Computed values

- transition state 2 for aqueous-phase rupture of the Si–N bond by H₂O in a Si(OH)$_{3}$-NHCH$_{3}$ cluster representing SiCN, 3 further explicit waters, in pure water, associative path; at this point: 2 H transfers: B3LYP-D4/C-PCM Si-N distance (bond to the leaving group) 1.949 Å, magnitude of the imaginary frequency 821 cm-1
- gas-phase reaction Si(CH3)3(N(CH3)2) + cyclo[NHSiH2NHSiH2] → Si(CH3)3(NHSiH2NHSiH2N(CH3)2), second reactant: a molecular model of a silazane ring of two Si; surface modeled: silicon nitride: ωB97X-D3(BJ) Si-N distance (reacting bond in the first reactant) 1.74 Å, Si-N Mayer bond order (reacting bond in the first reactant) 1.07, Hirshfeld charge on the Si in the first reactant 0.41 e
- the second transition state in the aqueous cleavage of the Si-N bond of Si(NH2)2-NH in the ring Si(NH2)2NH(SiH2NH)2 (a cluster model of silicon nitride) by F⁻, 3 further explicit waters, etchant at 1 mol/L, associative path; at this point: H transfer: B3LYP-D4/C-PCM Si-N distance (bond to the leaving group) 1.759 Å, magnitude of the imaginary frequency 830 cm-1
- the second transition state in the aqueous cleavage of the Si-N bond of Si(NH2)2(OH)-NHSiH3 (a cluster model of silicon nitride) by H3PO4 with H3O⁺, 3 further explicit waters, etchant at 1 mol/L, its parts already together, associative path; at this point: H transfer: B3LYP-D4/C-PCM Si-N distance (bond to the leaving group) 1.802 Å, magnitude of the imaginary frequency 946 cm-1